Simulation summary

r2SCAN+rVV10 run on otherwise H-passivated 4H-SiC(0001) surface with bilayer-high steps, reaction SiH2(g) → SiH2* (addition to dangling bonds; the Si atom bridges the two sites) at an atom of a step's edge and the lower terrace's nearest (bare C and bare Si), slab model with a 2.62 nm² lateral cell finished: d(Si-C) of the new bond, product = 1.94 Å, Si–Si distance for the bond formed in the reaction, in the product = 2.50 Å